{"compound": "α-Al2O3", "space_group": "R-3c", "system": "As on O's site, neutral, 1 unpaired electron", "method": "DFT-r2SCAN", "distance from As to Al (the 2 nearest Al) [Å]": 2.14, "stretching force constant between As and Al (the 2 nearest Al) [eV/Å²]": 19.8, "distance from As to Al (the 3rd to 4th nearest Al) [Å]": 2.27, "stretching force constant between As and Al (the 3rd to 4th nearest Al) [eV/Å²]": 11.0}